Simulation summary

r²SCAN predicts that VTiCN in R3m has an atomic volume of 9.3 Å3/atom.